Computed values

Calculations on Sr4Bi3 (I-43d, no. 220) (r2SCAN-relaxed structure) with r2SCAN with spin–orbit coupling + Boltzmann transport with a constant mean free path (remark: the same calculation in r2SCAN missed its lab check; without dispersion, so weakly bound layers or chains may lie too far apart) yield an apparent carrier density 1/(e·abs(⟨R_H⟩)) at 295 K of 0.473 ×10²² cm⁻³ and a Hall mobility at 295 K normalized to a 1 nm mean free path of 1.76 cm²/(V s).